- Mg1 Nb1 Pt6 [P4/mmm]: r2SCAN meta-GGA unsigned quadrupole coupling constant (QCC) of Nb 0.572 MHz, highest NQR transition frequency for Nb 0.095 MHz
- Mg1 O8 V3 [Cm]: r2SCAN+U shifted to the HSE06 gap direct optical absorption coefficient α at λ = 589 nm 18 per μm
- ordered CuGa0.5Al0.5O2 [P-3m1]: r2SCAN + spin-orbit coupling intrinsic electrical conductivity divided by the relaxation time at 900 K 0.00053 ×10¹⁸ per Ω m s
- Ti4Mo3Ir [Pmmm]: r2SCAN meta-GGA Ir-site V_zz 18.3 ×10²¹ V/m², asymmetry parameter of the electric field gradient at Ir 0.28, unsigned quadrupole coupling constant (QCC) of Ir 361 MHz, highest NQR transition frequency for Ir 183 MHz
- ErH2/AlGaN2(0001) Schottky contact: r2SCAN meta-GGA interface energy 0.81 J m-2
- Cr1 Na2 Se4 V1 [P2/m]: r2SCAN + spin-orbit coupling magnetocrystalline anisotropy energy per unit volume 0.13 MJ/m³, MCA energy 0.068 meV per magnetic atom, magnetocrystalline anisotropy field μ₀H_A 0.94 T, magnetic hardness parameter √(K/(μ₀M_s²)) 1.16, theoretical (BH)_max 24 kJ/m³
- Mn1 O8 Sb1 Sn2 [Cmmm]: r2SCAN + spin-orbit coupling m_orb(Mn) for M ∥ c -0.016 Bohr magnetons
- BaF3 [Pmmn]: r2SCAN meta-GGA rms atomic displacement of barium per Cartesian direction at 298 K 0.101 Å, rms atomic displacement of fluorine per Cartesian direction at 298 K 0.166 Å
- α-BiBO, at a temperature of 300 K: r2SCAN meta-GGA cubic anharmonicity of the forces at classical thermal amplitudes as a percentage of the harmonic term 12, Γ_4ph as a percentage of Γ_total for heat-carrying phonons 7, percentage contribution of tunneling to thermal conductivity 4
- Pd2 Pt1 Sn4 [C2/m]: r2SCAN meta-GGA Pt-site V_zz 14.7 ×10²¹ V/m², asymmetry parameter of the electric field gradient at Pt 0.43
- Sr2NiRh [R3m]: r2SCAN + spin-orbit coupling m_orb(Rh) for M ∥ c 0.014 Bohr magnetons, Rh orbital magnetic moment (spin quantization axis along a) 0.025 Bohr magnetons
- Au4 Pt1 Zn5 [P4/mmm]: r2SCAN meta-GGA Pt-site V_zz 6.47 ×10²¹ V/m², asymmetry parameter of the electric field gradient at Pt 0.00